First-principles data

corundum (Al₂O₃), N substitutional on O complexed with an Al vacancy (N_O–V_Al), ground-state structure at each charge state q / DD-r²SCAN (remark: the supercell may bias an open shell's anisotropy; not checked against measurements) / strain derivative of the defect formation energy, dE_f/dε, for biaxial tension in the (001) plane, q = -3, EF at the VBM -431 meV/% / strain derivative of the defect formation energy for uniaxial stress along [100] (tensile strain positive), charge state -3, EF at the VBM, minimum over defect orientations -159 meV/% / upper limit over orientations of the formation energy vs. tensile strain slope, uniaxial stress along [100], charge -3, Fermi energy at the valence band edge -142 meV/%
monoclinic HfO2 in P21/c, Cu on Hf's site, in its lowest form at each charge / r2SCAN (remark: the spin is unsure; the supercell may bias an open shell's anisotropy; not checked against measurements) / strain derivative of the defect formation energy, dE_f/dε, for biaxial tension in the (001) plane, q = -1, EF at the VBM 68 meV/% / linear coefficient of E_f(ε) for uniaxial stress in the [100] direction, ε > 0 in tension, charge state -1, εF at the VBM -31 meV/%